Simulation summary

Within binary-encounter-Bethe (BEB) theory on Hartree-Fock orbitals with an ωB97M-V threshold, gaseous Cr(CO)5(OH2) (name: aquapentacarbonylchromium) (remark: not checked against measurements; its ionization threshold is unsure) is found to have a 8 eV total electron ionisation (EI) cross-section of 0.138 Å², a 10 eV total electron ionisation (EI) cross-section of 0.762 Å², a 12 eV total electron ionisation (EI) cross-section of 1.39 Å², a 15 eV total electron ionisation (EI) cross-section of 2.18 Å², a 20 eV total electron ionisation (EI) cross-section of 4.58 Å² and a 30 eV total electron ionisation (EI) cross-section of 10.4 Å². Within r2SCAN, Si-doped GaSb (F-43m, 5.5×10²⁰ cm⁻³, 3.12% of Ga sites substituted) (neutral dopants in a periodic supercell, undoped r2SCAN+rVV10 lattice parameters) (remark: not checked against measurements) is found to have a Δ_SOC(EF − EC) for the undoped host with rigid bands at the same electron concentration n of -0.003 eV. the aqueous cleavage of the Si-O bond of SiF3-OSn(OH)3 (a cluster model of a silicate of Sn) by HF2⁻ (3 further explicit waters, etchant at 1 mol/L, associative path) was studied in r2SCAN-D4/SMD//B3LYP-D4 (remark: this method missed its lab check; the change with temperature is unreliable; another path, with a much lower barrier, may be taken instead; the metal has fewer neighbors than in many solids, so may react far more easily than its film; the metal may hold too few waters; forms with a further bridge, which can be much lower, were left out), where its log10 of the Eyring rate constant per bond (s⁻¹) at 80 °C and 1 M etchant equals 8.8. Within PBEsol, the band of the antisymmetric Hf-Cl stretch of Cl bonded to Hf (mixed with the skeletal bend at Ga bonded to four N; one mode per cell) at the reacting site after the step N-H* + HfCl4 → N-HfCl3* + HCl on NH₂/H-terminated GaN(101̄0) (one NH₂ on each surface Ga, one H on each surface N) (1.0 nm² per periodic cell) (remark: not checked against measurements; the product may have lower forms; less sure, as it couples to atoms that were held) is found to have an IR intensity per cell from the dynamic dipole normal to the surface of 0.0 km/mol. Within r2SCAN+rVV10, a 3-atom Mn cluster on bare Si(100), with buckled dimers (p(2×2)) (lowest flat-lying form) (remark: an atom lies within the surface; the flat form isn't level) is found to have a shortest intracluster Mn–Mn distance of 2.72 Å, a d_min to surface Si of 2.46 Å, a Q_Bader of the cluster of 1.68 e, a μ_spin(cluster), Hirshfeld of 3.9 Bohr magnetons and a cluster–substrate binding energy excluding the relaxation of the detached cluster (positive = bound) of 7.46 eV. The yttrium–nitrogen complex (Y_Al–N_O) in alpha-Al₂O₃ (R3̄c) (charge 0, spin 1/2, about C1 symmetry, nucleus: Al with 5 O at 1.83 to 1.99 Å and 1 N at 1.92 Å, 1.92 Å from the atom with the most spin) was studied in DD-PBE0 on HSE06 geometries, where its net unpaired spin inside the atomic Voronoi polyhedron equals 0.001 electrons. Within harmonic transition-state theory on r2SCAN+rVV10//rev-vdW-DF2, the reaction Ti(N(CH3)2)4* → Ti(CH3NCH2)(N(CH3)2)3* + H* on Si-terminated C54-TiSi2(111) precovered with 13.2 H per nm² (slab cell with a surface area of 1.82 nm²) (remark: the same calculation in rev-vdW-DF2 missed its lab check on clean surfaces' barriers; the layer has a lower arrangement that the search missed; the surface itself rearranges; counts from the reactant's rearranged layer; the search may have missed a lower arrangement of the layer; may include a further rebuilding of the surface; any barrier to entering the layer is left out; may be too fast, as any rise to the separated fragments isn't counted) is found to have a base-10 logarithm of the reaction probability per incident gas molecule at 300 °C, if not blocked by the layer of -5.4. An O atom (of a hydroxyl; neighbours Ga at 1.91 Å (which has 4 O), In at 2.23 Å (6 O); H at 0.995 Å; 1.0 Å from the defect) at interstitial H (charge -1; as a hydroxyl; nearest metals Ga at 2.3 Å, In at 2.7 Å, In at 2.8 Å, In at 2.9 Å and In at 3.1 Å) in a-In-Ga-O (cation ratio In:Ga = 3:1) was studied in LAK ΔSCF on r2SCAN geometries (remark: a learned potential made the glass; metals trap two of the electrons, and in HSE06 such forms are almost never as stable as charge +1; includes a lasting rearrangement of the glass; without the cell's charged background, about 0.2 eV higher per unit of positive charge), where its ΔBE(O 1s) relative to the O mean in the defect-free film equals 0.71 eV. Within r2SCAN-D4//ωB97X-D3(BJ), gaseous Co(CH3N(CH3)NH)Cl is found to have an energy of the S = 1/2 state relative to the S = 3/2 state of 6.7 kJ/mol. Within r2SCAN on r2SCAN+rVV10 geometries, the reaction Si-O + HBr → Si-Br + H-O of one molecule with one Si-O bond in normal-density SiO₂ continuous random network generated by bond switching (local geometry of one site selected for a low transition state: Si–O 1.62 Å, Si–O–Si 122°, 4 O nearest neighbours at the attacked Si, 2 Si at the leaving O) (remark: not checked against measurements; the glass is a bond-switching model) is found to have a ΔE(free molecule + empty glass → pre-reaction complex) of 0.49 eV. Within LDA, charge-compensated Mg-doped tetragonal Hf₀.₂₅Zr₀.₇₅O₂ (P42/nmc) with Mg on 6.25% of cation sites and vacancies on 3.12% of O sites (fully relaxed, single Zr₂₃Hf₇Mg₂O₆₂ SQS) (remark: the same calculation in r2SCAN+rVV10 missed its lab check) is found to have a one third of the trace of the static dielectric tensor at fixed strain of 37.9, a lowest eigenvalue of the clamped static dielectric tensor of 22.4, an intermediate principal value of the clamped static dielectric tensor of 43.3 and a largest principal static dielectric constant at fixed strain of 48.0. A B atom (in B2H4; bonded to 2 H and B, and to 3 Ta of the surface; one of 2 alike) of reacted B2H6 (split into 2 × BH2 (on Ta) and 2 × H (on Ta)) on clean Ta(110) surface (at a coverage of 0.81/nm²) was studied in r2SCAN ΔSCF on r2SCAN+rVV10 geometries (remark: its lab check passed, but had no case like this; other products may be lower), where its binding energy of the B 1s photoemission line (zero at the Fermi level, calibrated using one measured line) equals 187.67 eV. The band of the C-H stretch of CH bonded to two C and two W (mixed with the C-H stretch of CH bonded to two C and W; one mode per cell) at the reacting site after the step aniline → NHPh* + H* (aniline dissociates at a bond to H) on clean W(110) surface (1.1 nm² per periodic cell) was studied in r2SCAN+rVV10 (remark: the product may have lower forms), where its ⟨d⟩ of the stretching bonds equals 1.094 Å, its Cartesian interatomic force constant along the bond equals 29.9 eV/Å² and its weight of the assigned motion in the band equals 54 %. Within RPBE-D3//r2SCAN+rVV10, HNMe2 adsorbed on hydroxylated tetragonal SrTiO3(001), SrO-ended, with 3.3 OH that bridge two Sr and 3.3 lattice OH per nm² (molecularly adsorbed at 0.83 per nm²) (remark: not checked against measurements; the real surface's reconstruction is left out; the surface is metastable, as it has a lower form) is found to have a binding energy to the surface (negative if bound) of -0.81 eV. thermal ALD of ruthenium films on Ru(101̄1) from the amidinate precursor Ru(Me-amd)2(CO)₂ with N₂H₄ as the second reactant (doses: 10 Pa for 2 s then 100 Pa for 10 s, with 5 s purges, Me-amd: N,N'-dimethylacetamidinate) was studied in a mean-field microkinetic model on rev-vdW-DF2 (worse than guessing on published processes) (remark: this model missed its lab check; the precursor already loosens a ligand as it lands; the model has no sink for the precursor's carbon, so any that stays limits growth; self-limited growth), where its net Ru atom uptake per ALD cycle at 300 °C equals 3.5 atoms/nm² and its net Ru atom uptake per ALD cycle at 400 °C equals 2.4 atoms/nm². Sc-doped polar orthorhombic Hf₀.₅Zr₀.₅O₂ (Pca2₁) with Sc on 12.5% of cation sites and charge-compensating vacancies on 3.12% of O sites ((111) film with εxx = εyy = 0% in the film plane, one Hf₁₄Zr₁₄Sc₄O₆₂ SQS supercell, homogeneous reversal, former spacer layers carrying the polarization afterwards and former polar layers acting as spacers) was studied in LDA (remark: the same calculation in r2SCAN+rVV10 missed its lab check; real films switch at far lower fields), where its Ec (intrinsic, max. path slope, forward) equals 9.4 MV/cm and its backward intrinsic coercive field (maximum-slope estimate from the switching path) equals 4.0 MV/cm.